1. Sn2CrBaF8 in P-1, triclinic, absolute temperature 300 K: r2SCAN+U+rVV10 intragrain lattice thermal conductivity along a for a grain size of 100 nm 1.4 W m⁻¹ K⁻¹, lattice contribution to the thermal conductivity along b within one grain of size 100 nm 1.1 W m⁻¹ K⁻¹, intragrain lattice thermal conductivity along c for a grain size of 100 nm 1.2 W m⁻¹ K⁻¹
2. Ni2CrTi3P6O24 in R3, rhombohedral, absolute temperature 300 K: r2SCAN+U intragrain lattice thermal conductivity along a for a grain size of 100 nm 2.5 W m⁻¹ K⁻¹, lattice contribution to the thermal conductivity along b within one grain of size 100 nm 2.5 W m⁻¹ K⁻¹, intragrain lattice thermal conductivity along c for a grain size of 100 nm 2.4 W m⁻¹ K⁻¹
3. WFeMn2O6 in P1, triclinic, absolute temperature 300 K: r2SCAN+U intragrain lattice thermal conductivity along a for a grain size of 100 nm 2.6 W m⁻¹ K⁻¹, lattice contribution to the thermal conductivity along b within one grain of size 100 nm 2.4 W m⁻¹ K⁻¹, intragrain lattice thermal conductivity along c for a grain size of 100 nm 2.2 W m⁻¹ K⁻¹
4. TiHfSi2O8 in I-4m2, tetragonal, absolute temperature 600 K: r²SCAN intragrain lattice thermal conductivity along a for a grain size of 100 nm 4.3 W m⁻¹ K⁻¹, lattice contribution to the thermal conductivity along b within one grain of size 100 nm 4.3 W m⁻¹ K⁻¹, intragrain lattice thermal conductivity along c for a grain size of 100 nm 4.2 W m⁻¹ K⁻¹
5. AlAgGeSe4 in I-4, tetragonal, absolute temperature 600 K: r2SCAN+rVV10 intragrain lattice thermal conductivity along a for a grain size of 100 nm 0.77 W m⁻¹ K⁻¹, lattice contribution to the thermal conductivity along b within one grain of size 100 nm 0.77 W m⁻¹ K⁻¹, intragrain lattice thermal conductivity along c for a grain size of 100 nm 0.80 W m⁻¹ K⁻¹
6. Ga2(SeO3)3 in P63/m, at 600 K: r²SCAN intragrain lattice thermal conductivity along a for a grain size of 100 nm 1.5 W m⁻¹ K⁻¹, lattice contribution to the thermal conductivity along b within one grain of size 100 nm 1.5 W m⁻¹ K⁻¹, intragrain lattice thermal conductivity along c for a grain size of 100 nm 2.9 W m⁻¹ K⁻¹
7. GaCuTeSe in I2_12_12_1, orthorhombic, absolute temperature 600 K: r2SCAN+rVV10 intragrain lattice thermal conductivity along a for a grain size of 100 nm 2.0 W m⁻¹ K⁻¹, lattice contribution to the thermal conductivity along b within one grain of size 100 nm 2.1 W m⁻¹ K⁻¹, intragrain lattice thermal conductivity along c for a grain size of 100 nm 1.9 W m⁻¹ K⁻¹
8. θ-Al2O3 in C2/m, monoclinic, absolute temperature 600 K: r²SCAN intragrain lattice thermal conductivity along a for a grain size of 100 nm 8.8 W m⁻¹ K⁻¹, lattice contribution to the thermal conductivity along b within one grain of size 100 nm 18 W m⁻¹ K⁻¹, intragrain lattice thermal conductivity along c for a grain size of 100 nm 10 W m⁻¹ K⁻¹
9. Ca3Na2Br8 in C2/m, monoclinic, absolute temperature 300 K: r2SCAN+rVV10 intragrain lattice thermal conductivity along a for a grain size of 100 nm 0.41 W m⁻¹ K⁻¹, lattice contribution to the thermal conductivity along b within one grain of size 100 nm 0.63 W m⁻¹ K⁻¹, intragrain lattice thermal conductivity along c for a grain size of 100 nm 0.72 W m⁻¹ K⁻¹
10. Ag2MnAlTe4 in I-4, at 300 K: r2SCAN+rVV10 (remark: metallic, and in good metals electrons carry most of the heat; the lattice part leaves out scattering by electrons, so may be too high) intragrain lattice thermal conductivity along a for a grain size of 100 nm 1.0 W m⁻¹ K⁻¹, lattice contribution to the thermal conductivity along b within one grain of size 100 nm 1.0 W m⁻¹ K⁻¹, intragrain lattice thermal conductivity along c for a grain size of 100 nm 1.0 W m⁻¹ K⁻¹
11. Ba6P3O in Cmc21, at 300 K: r2SCAN+rVV10 (remark: metallic, and in good metals electrons carry most of the heat; the lattice part leaves out scattering by electrons, so may be too high) intragrain lattice thermal conductivity along a for a grain size of 100 nm 0.77 W m⁻¹ K⁻¹, lattice contribution to the thermal conductivity along b within one grain of size 100 nm 0.70 W m⁻¹ K⁻¹, intragrain lattice thermal conductivity along c for a grain size of 100 nm 1.1 W m⁻¹ K⁻¹
12. SrCuScSe2S in Cmcm, at 300 K: r²SCAN intragrain lattice thermal conductivity along a for a grain size of 100 nm 3.4 W m⁻¹ K⁻¹, lattice contribution to the thermal conductivity along b within one grain of size 100 nm 1.3 W m⁻¹ K⁻¹, intragrain lattice thermal conductivity along c for a grain size of 100 nm 2.2 W m⁻¹ K⁻¹